Simulation summary

- L12 NbCo3 [No. 221], under uniaxial strain of +1.6% in the [001] direction, other dimensions fixed: r2SCAN meta-GGA D(E) averaged from about 0.2 eV below to about 0.2 eV above E_F 0.789 states/eV per atom, average v_F 2.873 10⁵ m/s, strain-induced change in total energy 3.335 meV/atom, axial stress under uniaxial loading (tensile positive) 6.109 GPa
- tetragonal LiCd2ScTe4 [No. 121]: DFT (PBEsol) (remark: doubtful) unit-cell edge length c 12.76 angstrom
- trigonal MgPb3Sn2S6 [No. 156]: SevenNet-0 (machine-learned potential) atomic volume 24.7 A^3/atom
- cubic Sr6N2BiP [No. 225]: PET-OMAD-S+D3(BJ) (machine-learned potential) Hill shear modulus 47.82 GPa, E_VRH 109.3 GPa, elastic stiffness constant C11 128.7 GPa, elastic stiffness constant C12 12.12 GPa, elastic stiffness constant C44 41.87 GPa, Poisson's ratio (Voigt–Reuss–Hill average) 0.143